(111)-oriented CoSi2 with a bare surface ending in the atomic planes Si, Co, Si, surface Si atom (bonded to 4 Co and 2 Si, and to Ta of the adsorbate; 1.5 Å below the adsorbate-free surface's top heavy atom) beside reacted TaCl5 (split into Cl3Ta (on Co and Si), Cl (on Si) and Cl (on Co and Si)), adsorbed at a surface density of 0.91 × 10¹⁴ per cm² | r2SCAN+rVV10 (remark: other products may be lower) | minimum bond distance r_min(Si–Co) 2.22 Å | max. Si-Co bond distance 2.36 Å | bond length d(Si-Si) 2.55 Å | distance from surface Si to the bonded Ta atom of the adsorbate 2.65 Å